Calculated properties

Sc3InN4 (C2/m), C2/m order with 46% unlike pairs
functional: PW91
computed E_g: 0.68 eV

Si₄TiVZr₂ (Pmm2, No. 25)
functional: DFT (r2SCAN)
computed E_g: 0.00 eV

ordered Sn₀.₅Si₀.₅O₂ (Cmmm, No. 65), under uniaxial strain of -0.5% in the [001] direction
functional: HSE06@PBE
computed E_g: 3.69 eV

O₁₂TeW₃ (Amm2, No. 38)
functional: HSE06@PBE
remark: doubtful: the step to a band edge, which was taken from another method's bands, may not hold here
computed E_g: 3.03 eV